Simulation summary

Task: estimate the transition-state theory on HSE06-D3(BJ)//r2SCAN+rVV10 result for tetrakis(dimethylamido)titanium adsorbed on a full inhibitor layer of acetic acid (bound by AcOH + OH* → C2H3O2* + H2O; 3.4 per nm²) on amorphous SiO2 with 4.1 OH per 100 Å² of surface (cell footprint 1.45 nm², gas pressure set to 10 Pa) (remark: not checked against measurements; one patch of a glass that a learned potential made; the slab has a lower form; with estimated vibrations).
Answer: base-10 logarithm of the equilibrium fractional coverage of the intact adsorbate at 250 °C, without reactions -8.5

Q: What does transition-state theory on r2SCAN+rVV10 give for MoCl5 adsorbed on a full inhibitor layer of butylamine (bound by BuNH2 → C4H10N* + ½ H2; 6.1 per nm²) on bare W(110) (1.48 nm² cell, gas at 10 Pa) (remark: not checked against measurements; each molecule is taken to wait as the bound ion; the adsorbed precursor is ionized, so this holds only at about one per cell; with estimated vibrations)?
A: The base-10 logarithm of the equilibrium fractional coverage of the intact adsorbate at 400 °C, without reactions is -1.8.

Task: estimate the transition-state theory on r2SCAN+rVV10 result for (cyclopentadienyl)tris(dimethylamido)hafnium adsorbed on a full inhibitor layer of aniline (bound by aniline → C6H6N* + ½ H2; 1.9 per nm²), less one molecule per cell, on bare Ru(0001) (1.57 nm² cell, gas at 10 Pa) (remark: not checked against measurements; with estimated vibrations).
Answer: base-10 logarithm of the equilibrium fractional coverage of the intact adsorbate at 250 °C, without reactions 0.0

Task: estimate the transition-state theory on optB88-vdW//r2SCAN+rVV10 result for bis(ethylcyclopentadienyl)ruthenium adsorbed on a full inhibitor layer of dichlorodimethylsilane (bound by SiMe2Cl2 → SiC2H6Cl* + Cl*; 1.7 per nm²) on clean TiN (100) facet (cell footprint 1.78 nm², gas pressure set to 10 Pa) (remark: not checked against measurements; with estimated vibrations).
Answer: base-10 logarithm of the equilibrium fractional coverage of the intact adsorbate at 250 °C, without reactions -4.0

Q: What does transition-state theory on HSE06-D3(BJ)//r2SCAN+rVV10 give for tetrakis(dimethylamido)hafnium adsorbed on a full inhibitor layer of (dimethylamino)trimethylsilane (bound by SiMe3(NMe2) + H* → SiC3H9* + C2H7N; 2.5 per nm²) on amorphous HfO2 with 6.7 OH per 100 Å² of surface (cell footprint 1.19 nm², gas pressure set to 10 Pa) (remark: not checked against measurements; one patch of a glass that a learned potential made; with estimated vibrations)?
A: The base-10 logarithm of the equilibrium fractional coverage of the intact adsorbate at 250 °C, without reactions is -5.9.

Task: estimate the transition-state theory on rev-vdW-DF2//r2SCAN+rVV10 result for bis(ethylcyclopentadienyl)ruthenium adsorbed on a full inhibitor layer of bis(dimethylamino)dimethylsilane (bound by SiMe2(NMe2)2 + 2 H* → SiC4H13N* + C2H7N; 2.0 per nm²) on amorphous WO3 with 4.1 OH per nm² (a model of tungsten's native oxide) (1.46 nm² cell, gas at 10 Pa) (remark: not checked against measurements; one patch of a glass that a learned potential made; with estimated vibrations).
Answer: base-10 logarithm of the equilibrium fractional coverage of the intact adsorbate at 250 °C, without reactions -8.4

Q: What does transition-state theory on HSE06-D3(BJ)//r2SCAN+rVV10 give for MoCl5 adsorbed on a full inhibitor layer of dichlorodimethylsilane (bound by SiMe2Cl2 + H* → SiC2H6Cl* + HCl; 3.6 per nm²) on amorphous Al2O3 with 7.2 OH per nm² (1.11 nm² cell, gas at 10 Pa) (remark: not checked against measurements; one patch of a glass that a learned potential made; the slab has a lower form; with estimated vibrations)?
A: The base-10 logarithm of the equilibrium fractional coverage of the intact adsorbate at 400 °C, without reactions is -8.8.

Task: estimate the transition-state theory on HSE06-D3(BJ)//r2SCAN+rVV10 result for bis(ethylcyclopentadienyl)ruthenium adsorbed on a full inhibitor layer of butanal (bound by butanal → C4H8O*; 0.9 per nm²) on amorphous Si3N4 with 4.3 NH2 and 4.3 NH per nm² (1.16 nm² cell, gas at 10 Pa) (remark: not checked against measurements; one patch of a glass that a learned potential made; the slab has a lower form; with estimated vibrations).
Answer: base-10 logarithm of the equilibrium fractional coverage of the intact adsorbate at 250 °C, without reactions -3.8

Task: estimate the transition-state theory on HSE06-D3(BJ)//r2SCAN+rVV10 result for HfCl4 adsorbed on a full inhibitor layer of (dimethylamino)trimethylsilane (bound by SiMe3(NMe2) + H* → SiC3H9* + C2H7N; 3.4 per nm²) on amorphous InGaZnO4 with 6.9 OH per 100 Å² of surface (cell footprint 1.16 nm², gas pressure set to 10 Pa) (remark: not checked against measurements; one patch of a glass that a learned potential made; the slab has a lower form; with estimated vibrations).
Answer: base-10 logarithm of the equilibrium fractional coverage of the intact adsorbate at 250 °C, without reactions -8.8

Q: What does transition-state theory on r2SCAN+rVV10 give for tricarbonyl(trimethylenemethane)ruthenium adsorbed on a full inhibitor layer of acetic acid (bound by AcOH + OH* → C2H3O2* + H2O; 3.8 per nm²), less one molecule per cell, on disordered RuO2 layer on Ru(0001), with 3.8 OH per nm² (a model of ruthenium's native oxide) (1.57 nm² cell, gas at 10 Pa) (remark: not checked against measurements; one patch of a glass that a learned potential made; the reference layer relaxed to a lower form; with estimated vibrations)?
A: The base-10 logarithm of the equilibrium fractional coverage of the intact adsorbate at 250 °C, without reactions is -6.6.

Q: What does transition-state theory on rev-vdW-DF2//r2SCAN+rVV10 give for MoCl5 adsorbed on a full inhibitor layer of pyridine (bound by pyridine → C5H4N* + ½ H2; 4.6 per nm²), less one molecule per cell, on clean (110) facet of Mo (cell footprint 1.54 nm², gas pressure set to 10 Pa) (remark: not checked against measurements; the adsorbed precursor is ionized, so this holds only at about one per cell; with estimated vibrations)?
A: The base-10 logarithm of the equilibrium fractional coverage of the intact adsorbate at 400 °C, without reactions is 0.0.

Q: What does transition-state theory on r2SCAN+rVV10 give for bis(ethylcyclopentadienyl)ruthenium adsorbed on a full inhibitor layer of methanesulfonic acid (bound by MeSO3H → CH3SO3* + ½ H2; 5.4 per nm²), less one molecule per cell, on clean (111) facet of Cu (cell footprint 1.48 nm², gas pressure set to 10 Pa) (remark: not checked against measurements; the reference layer relaxed to a lower form; with estimated vibrations)?
A: The base-10 logarithm of the equilibrium fractional coverage of the intact adsorbate at 250 °C, without reactions is -7.1.

Task: estimate the transition-state theory on r2SCAN+rVV10 result for MoCl5 adsorbed on a full inhibitor layer of acetic acid (bound by AcOH + OH* → C2H3O2* + H2O; 5.6 per nm²) on Cu2O(100) with 5.6 bridging OH per nm² (a model of copper's native oxide) (1.43 nm² cell, gas at 10 Pa) (remark: not checked against measurements; its electronic state is in doubt; with estimated vibrations).
Answer: base-10 logarithm of the equilibrium fractional coverage of the intact adsorbate at 400 °C, without reactions -5.6

Q: What does transition-state theory on rev-vdW-DF2//r2SCAN+rVV10 give for H2 adsorbed on amorphous Ta2O5 with 4.7 OH per nm², carrying the product of O-H* + Ru(dmbd)(CO)3 → O-Ru(CO)3(dmbd·H)* (cell footprint 1.27 nm², gas pressure set to 10 Pa) (remark: not checked against measurements; one patch of a glass that a learned potential made; the precursor's own reaction is doubtful; the slab has a lower form)?
A: The base-10 logarithm of the equilibrium fractional coverage of the intact adsorbate at 250 °C, without reactions is -7.2.

Q: What does transition-state theory on r2SCAN+rVV10 give for bis(cyclopentadienyl)cobalt adsorbed on a full inhibitor layer of aniline (bound by aniline → C6H6N* + ½ H2; 2.0 per nm²) on clean (0001) facet of Co (cell footprint 1.47 nm², gas pressure set to 10 Pa) (remark: not checked against measurements; the inhibitors move aside, over an unknown barrier; with estimated vibrations)?
A: The base-10 logarithm of the equilibrium fractional coverage of the intact adsorbate at 250 °C, without reactions is -6.3.

Q: What does transition-state theory on optB88-vdW//r2SCAN+rVV10 give for MoCl5 adsorbed on a full inhibitor layer of bis(dimethylamino)dimethylsilane (bound by SiMe2(NMe2)2 + H* → SiC4H12N* + C2H7N; 2.3 per nm²) on m-ZrO2(-111) hydroxylated with 4.5 bridging OH nm⁻² (cell footprint 1.33 nm², gas pressure set to 10 Pa) (remark: not checked against measurements; the reference layer relaxed to a lower form; with estimated vibrations)?
A: The base-10 logarithm of the equilibrium fractional coverage of the intact adsorbate at 400 °C, without reactions is -9.3.

Q: What does transition-state theory on r2SCAN+rVV10 give for AsH3 adsorbed on amorphous Si2N2O with 1.7 NH2, 3.4 OH and 3.4 NH per nm² (1.18 nm² cell, gas at 10 Pa) (remark: not checked against measurements; one patch of a glass that a learned potential made; the slab has a lower form)?
A: The base-10 logarithm of the equilibrium fractional coverage of the intact adsorbate at 250 °C, without reactions is -8.2.

Task: estimate the transition-state theory on HSE06-D3(BJ)//r2SCAN+rVV10 result for HfCl4 adsorbed on a full inhibitor layer of butylphosphonic acid (bound by BuPO3H2 + OH* → PC4H10O3* + H2O; 3.4 per nm²) on amorphous TiO2 with 4.1 OH per 100 Å² of surface (cell footprint 1.46 nm², gas pressure set to 10 Pa) (remark: not checked against measurements; one patch of a glass that a learned potential made; with estimated vibrations).
Answer: base-10 logarithm of the equilibrium fractional coverage of the intact adsorbate at 250 °C, without reactions 0.0

Task: estimate the transition-state theory on r2SCAN+rVV10 result for PH3 adsorbed on Si0.5Ge0.5(100)-(2×1) slab with one H adsorbed on each atom of the surface dimers (cell footprint 1.22 nm², gas pressure set to 10 Pa) (remark: not checked against measurements; one random arrangement of the alloy).
Answer: base-10 logarithm of the equilibrium fractional coverage of the intact adsorbate at 250 °C, without reactions -8.5